| compound | space group | method | result |
|---|---|---|---|
| NpSi | Cmcm | r²SCAN | sizes of spin moments (with spin-orbit coupling, Np) 3.48 μB |
| C10H10O6 | P-1 | r2SCAN+rVV10 | electron density of states mass 4.1 m_e; effective density of conduction states at 300 K 2.1e+20 per cm³; distance to the next conduction band 0.28 eV; hole mass 12 m_e; hole density of states mass 11 m_e; effective density of valence states at 300 K 9.1e+20 per cm³ |